Computed values

1. the gas-phase ligand exchange SiH(OCH3)3 + SiH4 → SiH2(OCH3)2 + SiH3OCH3: PW6B95-D3(BJ)//ωB97X-D3(BJ) (remark: not checked against measurements) enthalpy of reaction at 298 K 35.4 kJ mol⁻¹
2. CdTe:In (F-43m, N_In = 4.5×10²⁰ cm⁻³, 3.12% of Cd sites), periodic array of neutral dopants, at the undoped r2SCAN+rVV10 lattice, no spin-orbit coupling: DFT-r2SCAN (remark: not checked against measurements; its carriers are neither clearly free nor bound) spin magnetic moment per dopant atom 0.67 μB, local spin moment m_In 0.18 μB, moment carried by the atoms neighbouring indium 0.28 μB
3. clean (110)-oriented RuAl surface, F atom (bonded to Al of the surface) of reacted SF4 (split into FS (on Ru), F (on Al) and 2 × F (on Al and Ru)), coverage 1.00 per nm²: RPBE ΔSCF on r2SCAN+rVV10 geometries (remark: not checked against measurements; other products may be lower) ΔE_B(F 1s) + Φ(adsorbate-free surface), relative to the average over 4 F bonded to S in gaseous SF4 -5.16 eV
4. Si2Cl6 adsorbate on delta-Ni2Si(100) indexed with b < a < c, Ni termination, precovered with PF3 at 1.9 nm⁻², 1.05 nm² cell: rev-vdW-DF2 minimum bond length from adsorbed-species chlorine to surface nickel 2.29 Å, longest intra-adsorbate Cl-Si bond length 2.10 Å, Si-Si bond length of the adsorbed species 2.35 Å
5. Ga vacancy decorated with 2 H atoms near the Al2O3/GaN(0001) interface, 3.4 Å into the GaN from interface 1, the Ga face, (0001), of GaN against Al2O3: DFT-r2SCAN (remark: one site in one model; the defect moves or rebonds away from this site; includes a wider rearrangement of the stack; not checked against measurements) binding energy (positive if bound) relative to 2 separate atoms of interstitial H 5.1 Å into the GaN (Fermi level at the VBM of GaN) 2.46 eV, binding energy (positive if bound) relative to 2 separate atoms of interstitial H 5.1 Å into the GaN (Fermi level at mid-gap of GaN) 6.99 eV
6. 6-fold site of α-AlF3(01-12), reaction AlBr2* + F* → Al vacancy + AlFBr2(g) at a top Al atom (originally bonded to 6 F), 1.92 nm² cell: rev-vdW-DF2//r2SCAN+rVV10 (remark: not checked against measurements; a state may be metastable) desorption energy of the volatile etch product 4.02 eV
7. amorphous InZnO_x (In/Zn = 1/2), O atom (bonded to 1 In and 3 Zn; 3.23 Å from the defect) at interstitial H (charge +1; as a hydroxyl; nearest metals Zn at 2.3 Å, Zn at 2.5 Å, In at 2.7 Å, In at 2.7 Å and In at 2.7 Å): DFT-r2SCAN (remark: not checked against measurements; a learned potential made the glass; without the cell's charged background, about 0.2 eV higher per unit of positive charge; with the core hole its sign may differ) initial-state contribution to the O 1s binding energy shift from the average over O atoms in the defect-free film -0.12 eV, initial-state oxygen 1s core-electron binding energy minus that of the same atom without the defect 0.39 eV
8. fcc Cu Σ7(111) twist GB with a solute N atom, one solute atom per 1.16 nm²: RPBE (remark: only its sign in r2SCAN was checked against measurements) free-surface minus interface segregation energy per solute atom (Rice-Wang, negative = embrittling), with the most stable site on either fracture surface -0.16 eV
9. In_4/ML-MoTe2 (ML = monolayer), lowest heaped or upright form: r2SCAN+rVV10 minimum In–In distance within the cluster 2.78 Å, d_min to surface Te 3.03 Å, Bader net charge on the supported cluster (positive = electron-deficient) 0.51 e, sum of the Hirshfeld spin moments of the cluster atoms 0.0 μB, cluster/support interaction energy with the isolated cluster kept at its adsorbed geometry (positive for attraction) 1.84 eV
10. hydroxylated m-HfO2(-111) with 2.3 terminal and 2.3 bridging OH groups per nm², band of the O-H stretch of hydrogen-bonded OH bonded to two Hf (the 2nd highest in wavenumber of 3 such; one mode per cell) at the reacting site after the step O-H* + TiCl4 → O-TiCl3* + HCl, 1.3 nm² cell: DFT-PBEsol (remark: not checked against measurements; the product may have lower forms; rough, from few k-points) infrared band strength per cell, summed over the two in-plane axes 2300 km/mol
11. gas-phase abstraction Cu(P(CH3)3)(acac) + O → Cu(CH3C(O)CHC(CH2)O)(P(CH3)3) + OH, acac: acetylacetonate: transition-state theory with Eckart tunneling on PBE0-D3(BJ)//ωB97X-D3(BJ) (remark: not checked against measurements; overstated, as the saddle lies below the reactants; the pair may be trapped as a complex) log₁₀[k_∞(100 °C)/(cm³ molec⁻¹ s⁻¹)] -9.2, log₁₀[k_∞(200 °C)/(cm³ molec⁻¹ s⁻¹)] -9.2, log₁₀[k_∞(300 °C)/(cm³ molec⁻¹ s⁻¹)] -9.3, log₁₀[k_∞(400 °C)/(cm³ molec⁻¹ s⁻¹)] -9.5
12. gaseous As(SiH3)3, name: tris(silyl)arsine: binary-encounter-Bethe (BEB) theory on G0W0 levels//ωB97X-D3(BJ) (remark: this method missed its lab check) maximum total electron ionization cross section σ_max 18.6 Å²
13. an O vacancy holding one H in amorphous In-Sn-Zn oxide (In:Sn:Zn = 1:1:1), mean over sites: HISS + transition-state theory with r2SCAN prefactors (remark: a learned potential made the glass; not checked against measurements; in r2SCAN it would probably ionise first at some sites) log10(k/s⁻¹) of the lowest-barrier metal-to-metal H hop at 100 °C, q = +1 -15.9, log10(k/s⁻¹) of the lowest-barrier metal-to-metal H hop at 250 °C, q = +1 -7.5, log10(k/s⁻¹) of the lowest-barrier metal-to-metal H hop at 400 °C, q = +1 -2.8
14. hafnium-doped GeO2 in the rutile (P42/mnm) structure (Hf on 4.17% of Ge sites, 1.5×10²¹ Hf atoms per cm³), periodic array of neutral dopants, at the undoped r2SCAN lattice, no spin-orbit coupling: LAK on r2SCAN geometries (remark: not checked against measurements) free-carrier-to-dopant ratio n_free/N_dop (carriers in host bands) 0.00
15. α-cristobalite SiO2(101) with 4.9 single silanols per nm², those unreacted O-H bonds that were held in place (1 per cell) around the step O-SiMe3* + Al2Me6 → O-Al2Me5* + SiMe4 (earlier: SiMe3(NMe2) binds at O-H and loses NMe2 as HNMe2), 1.6 nm² cell: finite-field PBEsol (remark: not checked against measurements; each bond is taken as a local mode) summed IR stretch intensity (before the step, E ⊥ surface) 29 km/mol
16. surface reaction HCOOH(ad) → CHOH(ad) + O(ad) on ethylbenzene-modified Ru(10-15) (1.8 molecules nm⁻²), 1.69 nm² cell, PhEt: ethylbenzene: harmonic transition-state theory on optB88-vdW//rev-vdW-DF2 (remark: the same calculation in rev-vdW-DF2 missed its lab check on clean surfaces' barriers; an adsorbed state may be short-lived) log10 of the rate constant of the forward reaction in s⁻¹ at 200 °C 4.8, log10 of the rate constant of the forward reaction in s⁻¹ at 300 °C 6.2, log10 of the rate constant of the forward reaction in s⁻¹ at 400 °C 7.1